DFT results

DFT-r2SCAN run on Ca₂CuO₂Cl in R-3m finished: softest optical mode frequency at q = 0 (negative if unstable) = 83.42 1/cm, mean κ_lat (T = 300 K) = 6.350 W/(m K), 300 K lattice thermal conductivity (LTC) transverse to the c axis = 6.857 W/(m K), lattice contribution to the c-axis thermal conductivity at 300 K = 5.337 W/(m K), orientation-averaged phonon thermal conductivity at 300 K for isotopically pure material = 6.526 W/(m K)
DFT-HSE06 run on NbCoNiAl in F-43m, P = 6 GPa (remark: doubtful) finished: softest optical mode frequency at q = 0 (negative if unstable) = 206.8 1/cm
DFT-HSE06 run on Cs₂VMnF₆ in Fm-3m finished: softest optical mode frequency at q = 0 (negative if unstable) = 83.77 1/cm
DFT-PBEsol run on Ti₃MoIn₂ in P4/mmm finished: softest optical mode frequency at q = 0 (negative if unstable) = 86.32 1/cm, phonon-limited basal-plane resistivity at 300 K = 63.51 μΩ cm, EPC constant λ = 0.418, mean free path of electrons at 300 K = 4.058 nm